At the DD-r2SCANH with spin-orbit coupling level, BaSbO2I [Cmcm] shows an excess of the least direct gap over the band gap by DD-r2SCANH of 0.12 eV.

According to DD-r2SCANH with spin-orbit coupling, Sr2CeO4 [Pbam] has an excess of the least direct gap over the band gap by DD-r2SCANH of 0.06 eV.